Computed values

We ran r2SCAN+rVV10 on the monoclinic LaVO4(001)/monoclinic PbTi3O7(001) interface and found that its work of separation is 1.24 J m-2, its shortest nearest-neighbour distance across the interface is 1.93 angstrom and its dipole potential step across the interface is -0.74 eV.